DFT results

rVV10 predicts that Ta2AuAl (P4/mmm) has a formation energy of -0.15 eV per atom.
DFT (PBEsol) gives KAlSe$_2$ (R-3m, no. 166) an elastic constant C13 of 23.05 GPa, an elastic constant C33 of 88.31 GPa, an elastic constant C44 of 25.94 GPa, a Poisson's ratio (Hill average) of 0.253, a longitudinal speed of sound in a polycrystal of 4.633 km/s and a transverse speed of sound in a polycrystal of 2.665 km/s.
PET-MAD-S 1.6 (machine-learned potential) gives ordered GaP$_{0.5}$Sb$_{0.5}$ (I-42d, no. 122) a formation energy of -0.33 eV per atom.
DFT (PBEsol) predicts that ZrNbAs (I4/mmm, no. 139) ((001) plane strained biaxially by +1.6%) has a density of states within about 0.2 eV of the Fermi level of 0.525 states/eV per atom, an energy relative to the unstrained cell of 8.503 meV/atom and a mean in-plane stress, positive in tension of 4.687 GPa.